| formula | space group | system | functional | remark | result |
|---|---|---|---|---|---|
| LaPd4Ga | Cmmm | - | r2SCAN meta-GGA | - | density of states within about 0.4 eV of the Fermi level 0.338 states/eV per atom |
| Nb4O5 | #137 | lutetium dopant on a niobium site (Lu_{Nb}), site fraction 1/16 | DFT (PBEsol) | - | substitution energy -1.13 eV |
| Hf3Zr3PdSb2 | #157 | neutral hafnium antisite on the zirconium site (Hf_{Zr}), 27-atom supercell, referenced to the pure elements | r2SCAN meta-GGA | - | defect formation energy 0.34 eV |
| AgCo2GaF8 | #65 | zinc dopant on a silver site (Zn_{Ag}), site fraction 1/4 | PBEsol+DMFT | not the ground state | largest lasting moment of a d shell in the paramagnet 2.954 μB; largest instantaneous moment of a d shell 2.963 μB |
| LaFAt2 | R3m | Te substituting for At (site 1 of 2), 1 in 14 | r2SCAN meta-GGA | doubtful: it includes the strain energy of another functional's geometry | substitution energy 2.16 eV |
| C40 chromium disilicide | - | platinum dopant on a silicon site (Pt_{Si}), site fraction 1/18 | PET-OMat-S (machine-learned potential) | - | substitution energy 0.66 eV |
| Zr2WMoC4 | #10 | neutral tungsten antisite on the molybdenum site (W_{Mo}), 32-atom supercell, referenced to the pure elements | r2SCAN meta-GGA | - | defect formation energy 0.04 eV |
| TbAl2Si2(11-20) | #164 | 4.2-Å-thick slab | DFT (PBEsol) | - | mean distance to the nearest neighbour 2.559 Å; distance between the film's outermost nuclei 2.460 Å; shortest distance between two atoms 2.481 Å |